First-principles data

LaZnPO [P4/nmm], (100) surface, 8.0 Å film by N12-SX → calculated minimum direct energy gap 2.126 eV; vs experiment: bulk LaZnPO (P4/nmm): band gap 1.5 eV (approximate)
tetragonal cesium gold carbide CsAuC₂ [#123] by HSEsol → calculated minimum direct energy gap 2.843 eV
tetragonal aluminum molybdenum oxide Al₂MoO₆ [#136], (100) facet, 6.7 Å thin film by GW (G0W0@r2SCAN) → calculated minimum direct energy gap 3.185 eV
LaAuS2 [Pmma], (001) surface, 11.5 Å film by HSE06 → calculated minimum direct energy gap 1.596 eV
monoclinic BaSI [#12], (010) facet, 12.7 Å thin film by HSE06 → calculated minimum direct energy gap 2.665 eV
Lu2S2Te [Immm], (010) surface, 10.4 Å film by HSE06 → calculated minimum direct energy gap 2.855 eV
monoclinic Hf₂N₂O [#11] by HSE06 → calculated minimum direct energy gap 2.850 eV
Na2Li2PbSb2, (10-11) film, about 8 Å thick (on the ordered crystal's own axes), with Ag for the outermost Li by HSE06 → calculated minimum direct energy gap 0.962 eV
rhombohedral HgZn₂S₂Se [#160], (112̄0) facet, 9.8 Å thin film by HSE06 → calculated minimum direct energy gap 2.081 eV
HgZn3Se4 [P3m1], (11-20) surface, 4.1 Å film by HSE06 → calculated minimum direct energy gap 3.175 eV
Mg2STe [I-42d], (110) surface, 6.4 Å film by HSE06 → calculated minimum direct energy gap 3.372 eV
rhombohedral potassium zinc phosphide KZn₄P₃ [#166], (112̄0) facet, 4.0 Å thin film by LDA → calculated minimum direct energy gap 1.634 eV
CsCaI3 [R-3c] by HSE06 → calculated minimum direct energy gap 4.904 eV
monoclinic ordered Ga₀.₅Al₀.₅Cl₂ [#14], (001) facet, 4.7 Å thin film by HSE12 → calculated minimum direct energy gap 5.718 eV
orthorhombic strontium peroxide [#71], (100) facet, 10.5 Å thin film by HSE06 → calculated minimum direct energy gap 3.356 eV
tetragonal Hg₂SiS₄ [#121], (101) facet, 15.1 Å thin film by HSEsol → calculated minimum direct energy gap 2.750 eV